DFT results

| Formula | Space group | Case | Method | Remark | Result |
|---|---|---|---|---|---|
| LaCuO2 | R-3m | temperature: 300, grain: 50 | Boltzmann equation in PET-MAD, on a structure that the potential relaxed and DFT didn't | - | average lattice thermal conductivity at 300 K from the Boltzmann transport equation with a machine-learned potential 14.84 W/(m·K); phonon thermal conductivity in the direction of highest conductivity at 300 K from Boltzmann transport calculations with an ML potential 16.28 W/(m·K); lattice thermal conductivity along the least conductive direction at 300 K (BTE, machine-learned potential) 14.12 W/(m·K); anisotropy factor κ_lat(max)/κ_lat(min) at T = 300 K from the BTE with MLIP force constants 1.15; orientation-averaged phonon thermal conductivity at 300 K excluding phonon-isotope scattering (BTE with MLIP force constants) 14.89 W/(m·K); mean relative phonon linewidth at 300 K (BTE, machine-learning potential) 2.63 % |
| CsAsOF2 | P2_12_12_1 | temperature: 300 | Boltzmann equation in PET-MAD, on a structure that the potential relaxed and DFT didn't | - | average lattice thermal conductivity at 300 K from the Boltzmann transport equation with a machine-learned potential 0.85 W/(m·K); phonon thermal conductivity in the direction of highest conductivity at 300 K from Boltzmann transport calculations with an ML potential 1.12 W/(m·K); lattice thermal conductivity along the least conductive direction at 300 K (BTE, machine-learned potential) 0.47 W/(m·K); anisotropy factor κ_lat(max)/κ_lat(min) at T = 300 K from the BTE with MLIP force constants 2.36; orientation-averaged phonon thermal conductivity at 300 K excluding phonon-isotope scattering (BTE with MLIP force constants) 0.85 W/(m·K); mean relative phonon linewidth at 300 K (BTE, machine-learning potential) 6.54 % |
| RbYHf2N4 | R-3m | temperature: 300 | Boltzmann equation in PET-MAD, on a structure that the potential relaxed and DFT didn't | - | average lattice thermal conductivity at 300 K from the Boltzmann transport equation with a machine-learned potential 9.23 W/(m·K); phonon thermal conductivity in the direction of highest conductivity at 300 K from Boltzmann transport calculations with an ML potential 11.45 W/(m·K); lattice thermal conductivity along the least conductive direction at 300 K (BTE, machine-learned potential) 4.80 W/(m·K); anisotropy factor κ_lat(max)/κ_lat(min) at T = 300 K from the BTE with MLIP force constants 2.38; orientation-averaged phonon thermal conductivity at 300 K excluding phonon-isotope scattering (BTE with MLIP force constants) 9.34 W/(m·K); mean relative phonon linewidth at 300 K (BTE, machine-learning potential) 1.55 % |
| K7Ba5Cu7O12 | Cm | temperature: 300 | Boltzmann equation in PET-MAD, on a structure that the potential relaxed and DFT didn't | - | average lattice thermal conductivity at 300 K from the Boltzmann transport equation with a machine-learned potential 1.57 W/(m·K); phonon thermal conductivity in the direction of highest conductivity at 300 K from Boltzmann transport calculations with an ML potential 1.67 W/(m·K); lattice thermal conductivity along the least conductive direction at 300 K (BTE, machine-learned potential) 1.39 W/(m·K); anisotropy factor κ_lat(max)/κ_lat(min) at T = 300 K from the BTE with MLIP force constants 1.21; orientation-averaged phonon thermal conductivity at 300 K excluding phonon-isotope scattering (BTE with MLIP force constants) 1.57 W/(m·K); mean relative phonon linewidth at 300 K (BTE, machine-learning potential) 3.66 % |
| HfWRe2N6 | C222_1 | temperature: 300 | Boltzmann equation in PET-MAD, on a structure that the potential relaxed and DFT didn't | - | average lattice thermal conductivity at 300 K from the Boltzmann transport equation with a machine-learned potential 20.73 W/(m·K); phonon thermal conductivity in the direction of highest conductivity at 300 K from Boltzmann transport calculations with an ML potential 26.29 W/(m·K); lattice thermal conductivity along the least conductive direction at 300 K (BTE, machine-learned potential) 10.29 W/(m·K); anisotropy factor κ_lat(max)/κ_lat(min) at T = 300 K from the BTE with MLIP force constants 2.55; orientation-averaged phonon thermal conductivity at 300 K excluding phonon-isotope scattering (BTE with MLIP force constants) 21.40 W/(m·K); mean relative phonon linewidth at 300 K (BTE, machine-learning potential) 0.47 % |
| MgZn2O3 | P3m1 | temperature: 300 | Boltzmann equation in PET-MAD, on a structure that the potential relaxed and DFT didn't | - | average lattice thermal conductivity at 300 K from the Boltzmann transport equation with a machine-learned potential 37.06 W/(m·K); phonon thermal conductivity in the direction of highest conductivity at 300 K from Boltzmann transport calculations with an ML potential 41.06 W/(m·K); lattice thermal conductivity along the least conductive direction at 300 K (BTE, machine-learned potential) 29.07 W/(m·K); anisotropy factor κ_lat(max)/κ_lat(min) at T = 300 K from the BTE with MLIP force constants 1.41; orientation-averaged phonon thermal conductivity at 300 K excluding phonon-isotope scattering (BTE with MLIP force constants) 40.32 W/(m·K); mean relative phonon linewidth at 300 K (BTE, machine-learning potential) 0.80 % |
| BaCu2O4 | Fmmm | temperature: 300 | Boltzmann equation in PET-MAD, on a structure that the potential relaxed and DFT didn't | - | average lattice thermal conductivity at 300 K from the Boltzmann transport equation with a machine-learned potential 11.20 W/(m·K); phonon thermal conductivity in the direction of highest conductivity at 300 K from Boltzmann transport calculations with an ML potential 25.03 W/(m·K); lattice thermal conductivity along the least conductive direction at 300 K (BTE, machine-learned potential) 3.82 W/(m·K); anisotropy factor κ_lat(max)/κ_lat(min) at T = 300 K from the BTE with MLIP force constants 6.55; orientation-averaged phonon thermal conductivity at 300 K excluding phonon-isotope scattering (BTE with MLIP force constants) 11.35 W/(m·K); mean relative phonon linewidth at 300 K (BTE, machine-learning potential) 1.67 % |
| KYTe2 | R-3m | temperature: 300, grain: 50 | Boltzmann equation in PET-MAD, on a structure that the potential relaxed and DFT didn't | - | average lattice thermal conductivity at 300 K from the Boltzmann transport equation with a machine-learned potential 3.14 W/(m·K); phonon thermal conductivity in the direction of highest conductivity at 300 K from Boltzmann transport calculations with an ML potential 3.66 W/(m·K); lattice thermal conductivity along the least conductive direction at 300 K (BTE, machine-learned potential) 2.08 W/(m·K); anisotropy factor κ_lat(max)/κ_lat(min) at T = 300 K from the BTE with MLIP force constants 1.76; orientation-averaged phonon thermal conductivity at 300 K excluding phonon-isotope scattering (BTE with MLIP force constants) 3.19 W/(m·K); mean relative phonon linewidth at 300 K (BTE, machine-learning potential) 1.50 % |
| KAl2GeSb | P3m1 | temperature: 300 | Boltzmann equation in PET-MAD, on a structure that the potential relaxed and DFT didn't | - | average lattice thermal conductivity at 300 K from the Boltzmann transport equation with a machine-learned potential 3.57 W/(m·K); phonon thermal conductivity in the direction of highest conductivity at 300 K from Boltzmann transport calculations with an ML potential 4.62 W/(m·K); lattice thermal conductivity along the least conductive direction at 300 K (BTE, machine-learned potential) 1.48 W/(m·K); anisotropy factor κ_lat(max)/κ_lat(min) at T = 300 K from the BTE with MLIP force constants 3.12; orientation-averaged phonon thermal conductivity at 300 K excluding phonon-isotope scattering (BTE with MLIP force constants) 3.61 W/(m·K); mean relative phonon linewidth at 300 K (BTE, machine-learning potential) 1.55 % |
| NiPd4O5 | Cccm | temperature: 300 | Boltzmann equation in PET-MAD, on a structure that the potential relaxed and DFT didn't | - | average lattice thermal conductivity at 300 K from the Boltzmann transport equation with a machine-learned potential 48.38 W/(m·K); phonon thermal conductivity in the direction of highest conductivity at 300 K from Boltzmann transport calculations with an ML potential 54.97 W/(m·K); lattice thermal conductivity along the least conductive direction at 300 K (BTE, machine-learned potential) 40.58 W/(m·K); anisotropy factor κ_lat(max)/κ_lat(min) at T = 300 K from the BTE with MLIP force constants 1.35; orientation-averaged phonon thermal conductivity at 300 K excluding phonon-isotope scattering (BTE with MLIP force constants) 54.69 W/(m·K); mean relative phonon linewidth at 300 K (BTE, machine-learning potential) 0.36 % |
| LiTiPdIn | F-43m | temperature: 300 | Boltzmann equation in PET-MAD, on a structure that the potential relaxed and DFT didn't | - | average lattice thermal conductivity at 300 K from the Boltzmann transport equation with a machine-learned potential 4.94 W/(m·K); phonon thermal conductivity in the direction of highest conductivity at 300 K from Boltzmann transport calculations with an ML potential 4.94 W/(m·K); lattice thermal conductivity along the least conductive direction at 300 K (BTE, machine-learned potential) 4.94 W/(m·K); anisotropy factor κ_lat(max)/κ_lat(min) at T = 300 K from the BTE with MLIP force constants 1.00; orientation-averaged phonon thermal conductivity at 300 K excluding phonon-isotope scattering (BTE with MLIP force constants) 5.03 W/(m·K); mean relative phonon linewidth at 300 K (BTE, machine-learning potential) 1.32 % |
| ZnGeN2 | P-4m2 | temperature: 300 | Boltzmann equation in PET-MAD, on a structure that the potential relaxed and DFT didn't | - | average lattice thermal conductivity at 300 K from the Boltzmann transport equation with a machine-learned potential 71.84 W/(m·K); phonon thermal conductivity in the direction of highest conductivity at 300 K from Boltzmann transport calculations with an ML potential 75.82 W/(m·K); lattice thermal conductivity along the least conductive direction at 300 K (BTE, machine-learned potential) 63.90 W/(m·K); anisotropy factor κ_lat(max)/κ_lat(min) at T = 300 K from the BTE with MLIP force constants 1.19; orientation-averaged phonon thermal conductivity at 300 K excluding phonon-isotope scattering (BTE with MLIP force constants) 85.65 W/(m·K); mean relative phonon linewidth at 300 K (BTE, machine-learning potential) 0.40 % |
| Rb3CuO3 | P2_1/c | temperature: 300 | Boltzmann equation in PET-MAD, on a structure that the potential relaxed and DFT didn't | - | average lattice thermal conductivity at 300 K from the Boltzmann transport equation with a machine-learned potential 0.66 W/(m·K); phonon thermal conductivity in the direction of highest conductivity at 300 K from Boltzmann transport calculations with an ML potential 0.78 W/(m·K); lattice thermal conductivity along the least conductive direction at 300 K (BTE, machine-learned potential) 0.47 W/(m·K); anisotropy factor κ_lat(max)/κ_lat(min) at T = 300 K from the BTE with MLIP force constants 1.67; orientation-averaged phonon thermal conductivity at 300 K excluding phonon-isotope scattering (BTE with MLIP force constants) 0.66 W/(m·K); mean relative phonon linewidth at 300 K (BTE, machine-learning potential) 6.10 % |
| FeF3 | Fd-3m | temperature: 300 | Boltzmann equation in PET-OMat, on a structure that the potential relaxed and DFT didn't | without scattering by spins | average lattice thermal conductivity at 300 K from the Boltzmann transport equation with a machine-learned potential 4.81 W/(m·K); phonon thermal conductivity in the direction of highest conductivity at 300 K from Boltzmann transport calculations with an ML potential 4.81 W/(m·K); lattice thermal conductivity along the least conductive direction at 300 K (BTE, machine-learned potential) 4.81 W/(m·K); anisotropy factor κ_lat(max)/κ_lat(min) at T = 300 K from the BTE with MLIP force constants 1.00; orientation-averaged phonon thermal conductivity at 300 K excluding phonon-isotope scattering (BTE with MLIP force constants) 4.81 W/(m·K); 300 K lattice thermal conductivity (LTC) along a from the Peierls–Boltzmann equation using a machine-learned potential 4.81 W/(m·K) |
| Ba3Ru2O9 | R-3c | temperature: 300 | Boltzmann equation in PET-MAD, on a structure that the potential relaxed and DFT didn't | - | average lattice thermal conductivity at 300 K from the Boltzmann transport equation with a machine-learned potential 2.28 W/(m·K); phonon thermal conductivity in the direction of highest conductivity at 300 K from Boltzmann transport calculations with an ML potential 2.41 W/(m·K); lattice thermal conductivity along the least conductive direction at 300 K (BTE, machine-learned potential) 2.00 W/(m·K); anisotropy factor κ_lat(max)/κ_lat(min) at T = 300 K from the BTE with MLIP force constants 1.21; orientation-averaged phonon thermal conductivity at 300 K excluding phonon-isotope scattering (BTE with MLIP force constants) 2.29 W/(m·K); mean relative phonon linewidth at 300 K (BTE, machine-learning potential) 2.29 % |
| Rb4Zn6Ga4SnBi8Sb4 | I-42m | temperature: 300 | Boltzmann equation in PET-MAD, on a structure that the potential relaxed and DFT didn't | - | average lattice thermal conductivity at 300 K from the Boltzmann transport equation with a machine-learned potential 0.74 W/(m·K); phonon thermal conductivity in the direction of highest conductivity at 300 K from Boltzmann transport calculations with an ML potential 0.83 W/(m·K); lattice thermal conductivity along the least conductive direction at 300 K (BTE, machine-learned potential) 0.69 W/(m·K); anisotropy factor κ_lat(max)/κ_lat(min) at T = 300 K from the BTE with MLIP force constants 1.20; orientation-averaged phonon thermal conductivity at 300 K excluding phonon-isotope scattering (BTE with MLIP force constants) 0.74 W/(m·K); mean relative phonon linewidth at 300 K (BTE, machine-learning potential) 3.04 % |
| NaTlAl2O4 | Pbca | temperature: 300 | Boltzmann equation in PET-MAD, on a structure that the potential relaxed and DFT didn't | - | average lattice thermal conductivity at 300 K from the Boltzmann transport equation with a machine-learned potential 1.90 W/(m·K); phonon thermal conductivity in the direction of highest conductivity at 300 K from Boltzmann transport calculations with an ML potential 2.00 W/(m·K); lattice thermal conductivity along the least conductive direction at 300 K (BTE, machine-learned potential) 1.76 W/(m·K); anisotropy factor κ_lat(max)/κ_lat(min) at T = 300 K from the BTE with MLIP force constants 1.13; orientation-averaged phonon thermal conductivity at 300 K excluding phonon-isotope scattering (BTE with MLIP force constants) 1.90 W/(m·K); mean relative phonon linewidth at 300 K (BTE, machine-learning potential) 3.69 % |
| NaAlGe2O6 | P-31m | temperature: 300 | Boltzmann equation in PET-MAD, on a structure that the potential relaxed and DFT didn't | - | average lattice thermal conductivity at 300 K from the Boltzmann transport equation with a machine-learned potential 6.84 W/(m·K); phonon thermal conductivity in the direction of highest conductivity at 300 K from Boltzmann transport calculations with an ML potential 9.40 W/(m·K); lattice thermal conductivity along the least conductive direction at 300 K (BTE, machine-learned potential) 1.73 W/(m·K); anisotropy factor κ_lat(max)/κ_lat(min) at T = 300 K from the BTE with MLIP force constants 5.43; orientation-averaged phonon thermal conductivity at 300 K excluding phonon-isotope scattering (BTE with MLIP force constants) 6.98 W/(m·K); mean relative phonon linewidth at 300 K (BTE, machine-learning potential) 3.60 % |
| Mg2AlTaO6 | R3 | temperature: 300 | Boltzmann equation in PET-MAD, on a structure that the potential relaxed and DFT didn't | - | average lattice thermal conductivity at 300 K from the Boltzmann transport equation with a machine-learned potential 7.21 W/(m·K); phonon thermal conductivity in the direction of highest conductivity at 300 K from Boltzmann transport calculations with an ML potential 8.08 W/(m·K); lattice thermal conductivity along the least conductive direction at 300 K (BTE, machine-learned potential) 5.46 W/(m·K); anisotropy factor κ_lat(max)/κ_lat(min) at T = 300 K from the BTE with MLIP force constants 1.48; orientation-averaged phonon thermal conductivity at 300 K excluding phonon-isotope scattering (BTE with MLIP force constants) 7.23 W/(m·K); mean relative phonon linewidth at 300 K (BTE, machine-learning potential) 1.87 % |
| CsSrAsSe4 | P2_12_12_1 | temperature: 300 | Boltzmann equation in PET-MAD, on a structure that the potential relaxed and DFT didn't | - | average lattice thermal conductivity at 300 K from the Boltzmann transport equation with a machine-learned potential 0.35 W/(m·K); phonon thermal conductivity in the direction of highest conductivity at 300 K from Boltzmann transport calculations with an ML potential 0.42 W/(m·K); lattice thermal conductivity along the least conductive direction at 300 K (BTE, machine-learned potential) 0.24 W/(m·K); anisotropy factor κ_lat(max)/κ_lat(min) at T = 300 K from the BTE with MLIP force constants 1.73; orientation-averaged phonon thermal conductivity at 300 K excluding phonon-isotope scattering (BTE with MLIP force constants) 0.36 W/(m·K); mean relative phonon linewidth at 300 K (BTE, machine-learning potential) 4.93 % |
| NaGaO2 | R-3m | temperature: 300 | Boltzmann equation in PET-MAD, on a structure that the potential relaxed and DFT didn't | - | average lattice thermal conductivity at 300 K from the Boltzmann transport equation with a machine-learned potential 12.52 W/(m·K); phonon thermal conductivity in the direction of highest conductivity at 300 K from Boltzmann transport calculations with an ML potential 14.79 W/(m·K); lattice thermal conductivity along the least conductive direction at 300 K (BTE, machine-learned potential) 7.97 W/(m·K); anisotropy factor κ_lat(max)/κ_lat(min) at T = 300 K from the BTE with MLIP force constants 1.86; orientation-averaged phonon thermal conductivity at 300 K excluding phonon-isotope scattering (BTE with MLIP force constants) 12.59 W/(m·K); mean relative phonon linewidth at 300 K (BTE, machine-learning potential) 2.45 % |
| MgNb6O16 | P1 | temperature: 300 | Boltzmann equation in PET-MAD, on a structure that the potential relaxed and DFT didn't | - | average lattice thermal conductivity at 300 K from the Boltzmann transport equation with a machine-learned potential 3.29 W/(m·K); phonon thermal conductivity in the direction of highest conductivity at 300 K from Boltzmann transport calculations with an ML potential 4.18 W/(m·K); lattice thermal conductivity along the least conductive direction at 300 K (BTE, machine-learned potential) 2.37 W/(m·K); anisotropy factor κ_lat(max)/κ_lat(min) at T = 300 K from the BTE with MLIP force constants 1.76; orientation-averaged phonon thermal conductivity at 300 K excluding phonon-isotope scattering (BTE with MLIP force constants) 3.29 W/(m·K); mean relative phonon linewidth at 300 K (BTE, machine-learning potential) 2.89 % |
| ZnAlRhO4 | Imma | temperature: 300 | Boltzmann equation in PET-MAD, on a structure that the potential relaxed and DFT didn't | - | average lattice thermal conductivity at 300 K from the Boltzmann transport equation with a machine-learned potential 34.80 W/(m·K); phonon thermal conductivity in the direction of highest conductivity at 300 K from Boltzmann transport calculations with an ML potential 36.54 W/(m·K); lattice thermal conductivity along the least conductive direction at 300 K (BTE, machine-learned potential) 31.94 W/(m·K); anisotropy factor κ_lat(max)/κ_lat(min) at T = 300 K from the BTE with MLIP force constants 1.14; orientation-averaged phonon thermal conductivity at 300 K excluding phonon-isotope scattering (BTE with MLIP force constants) 35.67 W/(m·K); mean relative phonon linewidth at 300 K (BTE, machine-learning potential) 0.83 % |
| Cs2SnBi2 | Ibam | temperature: 300 | Boltzmann equation in PET-MAD, on a structure that the potential relaxed and DFT didn't | - | average lattice thermal conductivity at 300 K from the Boltzmann transport equation with a machine-learned potential 0.52 W/(m·K); phonon thermal conductivity in the direction of highest conductivity at 300 K from Boltzmann transport calculations with an ML potential 0.87 W/(m·K); lattice thermal conductivity along the least conductive direction at 300 K (BTE, machine-learned potential) 0.29 W/(m·K); anisotropy factor κ_lat(max)/κ_lat(min) at T = 300 K from the BTE with MLIP force constants 3.03; orientation-averaged phonon thermal conductivity at 300 K excluding phonon-isotope scattering (BTE with MLIP force constants) 0.53 W/(m·K); mean relative phonon linewidth at 300 K (BTE, machine-learning potential) 2.83 % |